DFT results

BiPd6Mn (space group #123) / DFT (r2SCAN) / heat of formation -0.30 eV atom⁻¹
In32PtHg7Se24 (space group #1) / r²SCAN+rVV10 / heat of formation -0.42 eV atom⁻¹
chalcopyrite Ga0.5Al0.5As / r²SCAN+rVV10 / heat of formation -0.52 eV atom⁻¹
ordered Hg0.8Cd0.2Te (space group #119) / r²SCAN+rVV10 / heat of formation -0.23 eV atom⁻¹
melilite-type CoBa2Si2O7 / r²SCANh / heat of formation -2.97 eV atom⁻¹
Zr2GeTe (space group R3m) / r²SCAN+rVV10 / heat of formation -0.99 eV atom⁻¹
SnTl2Se4 (space group #40) / DFT (r2SCAN) / heat of formation -0.39 eV atom⁻¹
Ni5Y2B4 (space group #12) / DFT (r2SCAN) / heat of formation -0.53 eV atom⁻¹
Co2Th3Si3 (space group #63) / DFT (r2SCAN) / heat of formation -0.66 eV atom⁻¹
α-hafnium molybdate / r²SCAN+D4 / heat of formation -2.58 eV atom⁻¹
RuAg8Sb7S8 (space group #1) / r²SCAN+rVV10 / heat of formation -0.03 eV atom⁻¹
BaGdO3 (space group R-3c) / r²SCAN+rVV10 / heat of formation -3.01 eV atom⁻¹
Ta2Pr2CaN6 (space group #139) / DFT (r2SCAN) / heat of formation -1.49 eV atom⁻¹
Pd7Se4 (space group #18) / r²SCAN+rVV10 / heat of formation -0.30 eV atom⁻¹
Ni16La7 (space group #121) / DFT (r2SCAN) / heat of formation -0.28 eV atom⁻¹
TlTc2Zr3 (space group #123) / DFT (r2SCAN) / heat of formation -0.37 eV atom⁻¹
GaRhY2 (space group #225) / r²SCAN+rVV10 / heat of formation -0.72 eV atom⁻¹
uranium tetraboride (UB4) (space group #127) / DFT (r2SCAN) / heat of formation -0.56 eV atom⁻¹; vs experimental value: formation enthalpy = -58.7 kcal/mol, or -0.509 eV/atom (298 K)
Pd3Se4 (space group #12) / r²SCAN+rVV10 / heat of formation -0.32 eV atom⁻¹
1T-molybdenum disulfide (space group #164) / rev-vdW-DF2 / heat of formation -0.69 eV atom⁻¹; vs experimental value: MoS2 (P63/mmc): formation enthalpy = -276.1 kJ/mol (single crystal, 298 K)
AgSb3 (space group R-3m) / r²SCAN+rVV10 / heat of formation 0.11 eV atom⁻¹
AuSi (space group #74) / DFT (r2SCAN) / heat of formation 0.32 eV atom⁻¹
Nb5GaSn2 (space group I4/mcm) / r²SCAN+rVV10 / heat of formation -0.34 eV atom⁻¹
Zr3GaTe3 (space group #11) / DFT (r2SCAN) / heat of formation -0.92 eV atom⁻¹
CaGa2O4 (space group Fd-3m) / hybrid DFT (HSE06) / heat of formation -2.22 eV atom⁻¹
M-fergusonite samarium niobate / DFT (r2SCAN) / heat of formation -3.44 eV atom⁻¹
Na2MnS2O8 (space group #15) / r²SCAN+U+rVV10 / heat of formation -1.95 eV atom⁻¹; vs experimental value: Na2MnS2O8 (phase not stated): formation enthalpy = -585.5 kcal/mol (298 K)
Sc2SiS (space group #63) / DFT (r2SCAN) / heat of formation -1.50 eV atom⁻¹
Ti3SiN2 (space group P63/mmc) / DFT (r2SCAN) / heat of formation -1.52 eV atom⁻¹
Al15Ga32SbO72 (space group #143) / DFT (r2SCAN) / heat of formation -2.41 eV atom⁻¹
BaIrSi (space group P4/nmm) / r²SCAN+rVV10 / heat of formation -0.81 eV atom⁻¹
Ba3SrTi4O12 (space group R3m), no spin / r²SCANh / heat of formation -3.44 eV atom⁻¹